Computed values

According to r²SCAN, CaCuO2 (space group Cmmm) has a conduction-band density-of-states effective mass of 8.7 mₑ, an effective conduction band density of states (300 K) of 6.5e+20 per cm³, an energy of the next same-spin conduction band above the lowest conduction band of 0.04 eV, a valence-band hole effective mass of 1.2 mₑ, a m*_DOS,h of 4.5 mₑ and an effective density of states in the valence band at 300 K of 2.4e+20 per cm³.

According to r²SCAN+rVV10, BaMgCdBi2 (space group P3m1) has a conduction-band density-of-states effective mass of 0.033 mₑ, an effective conduction band density of states (300 K) of 1.5e+17 per cm³, a gap to the next-higher conduction band of 0.83 eV, a valence-band hole effective mass of 0.29 mₑ, a m*_DOS,h of 0.56 mₑ and an effective density of states in the valence band at 300 K of 1e+19 per cm³.